Calculated properties

1. alpha-ThC<sub>2</sub> (C2/c, monoclinic): r2SCAN meta-GGA Δa/a<sub>0</sub> in percent at a ΔV/V<sub>0</sub> of 1% 0.32, percent change in lattice parameter b per 1% change in volume 0.30, percent change in lattice parameter c per 1% change in volume 0.33
2. Mo<sub>3</sub>BaTe<sub>3</sub> (P6<sub>3</sub>/m, hexagonal): r²SCAN+rVV10 Δa/a<sub>0</sub> in percent at a ΔV/V<sub>0</sub> of 1% 0.44, percent change in lattice parameter c per 1% change in volume 0.12
3. PtNa<sub>2</sub>Se<sub>2</sub> (Cmc2<sub>1</sub>, orthorhombic): r2SCAN meta-GGA Δa/a<sub>0</sub> in percent at a ΔV/V<sub>0</sub> of 1% 0.12, percent change in lattice parameter b per 1% change in volume 0.41, percent change in lattice parameter c per 1% change in volume 0.47
4. Al<sub>4</sub>GeO<sub>8</sub> (C2/m, monoclinic): r2SCAN meta-GGA Δa/a<sub>0</sub> in percent at a ΔV/V<sub>0</sub> of 1% 0.53, percent change in lattice parameter b per 1% change in volume 0.20, percent change in lattice parameter c per 1% change in volume 0.24
5. Bi<sub>2</sub>O<sub>6</sub>S (C2/c, monoclinic): r2SCAN meta-GGA Δa/a<sub>0</sub> in percent at a ΔV/V<sub>0</sub> of 1% 0.16, percent change in lattice parameter b per 1% change in volume 0.50, percent change in lattice parameter c per 1% change in volume 0.33
6. Ni<sub>3</sub>La<sub>4</sub>O<sub>10</sub> (I4/mmm, tetragonal): r²SCAN+U Δa/a<sub>0</sub> in percent at a ΔV/V<sub>0</sub> of 1% 0.34, percent change in lattice parameter c per 1% change in volume 0.33
7. Ti<sub>3</sub>Ca<sub>4</sub>O<sub>10</sub> (Pbca, orthorhombic): r2SCAN meta-GGA Δa/a<sub>0</sub> in percent at a ΔV/V<sub>0</sub> of 1% 0.33, percent change in lattice parameter b per 1% change in volume 0.40, percent change in lattice parameter c per 1% change in volume 0.27
8. MnFe4SiB2 (I4/mcm): r2SCAN meta-GGA Δa/a<sub>0</sub> in percent at a ΔV/V<sub>0</sub> of 1% 0.34, percent change in lattice parameter c per 1% change in volume 0.33
9. MgCu<sub>2</sub>SiSe<sub>3</sub>S (Cm, monoclinic): r2SCAN meta-GGA Δa/a<sub>0</sub> in percent at a ΔV/V<sub>0</sub> of 1% 0.29, percent change in lattice parameter b per 1% change in volume 0.30, percent change in lattice parameter c per 1% change in volume 0.36
10. Mg2ZnN2 (I4/mmm): r2SCAN meta-GGA Δa/a<sub>0</sub> in percent at a ΔV/V<sub>0</sub> of 1% 0.39, percent change in lattice parameter c per 1% change in volume 0.21
11. CaN<sub>2</sub> (I4/mmm, tetragonal): r2SCAN meta-GGA Δa/a<sub>0</sub> in percent at a ΔV/V<sub>0</sub> of 1% 0.41, percent change in lattice parameter c per 1% change in volume 0.18
12. Ta<sub>5</sub>S<sub>8</sub> (P6<sub>3</sub>/mmc, hexagonal): r2SCAN meta-GGA Δa/a<sub>0</sub> in percent at a ΔV/V<sub>0</sub> of 1% 0.27, percent change in lattice parameter c per 1% change in volume 0.45
13. InI (Cmcm, orthorhombic): r²SCAN+rVV10 Δa/a<sub>0</sub> in percent at a ΔV/V<sub>0</sub> of 1% 0.22, percent change in lattice parameter b per 1% change in volume 0.35, percent change in lattice parameter c per 1% change in volume 0.43
14. olivine Mg<sub>2</sub>GeO<sub>4</sub>: r2SCAN meta-GGA Δa/a<sub>0</sub> in percent at a ΔV/V<sub>0</sub> of 1% 0.43, percent change in lattice parameter b per 1% change in volume 0.36, percent change in lattice parameter c per 1% change in volume 0.21
15. wurtzite MgTe (P6<sub>3</sub>mc, hexagonal): r²SCAN+rVV10 Δa/a<sub>0</sub> in percent at a ΔV/V<sub>0</sub> of 1% 0.34, percent change in lattice parameter c per 1% change in volume 0.33
16. PdNi<sub>3</sub>Si<sub>4</sub> (P2<sub>1</sub>/m, monoclinic): r2SCAN meta-GGA Δa/a<sub>0</sub> in percent at a ΔV/V<sub>0</sub> of 1% 0.30, percent change in lattice parameter b per 1% change in volume 0.33, percent change in lattice parameter c per 1% change in volume 0.38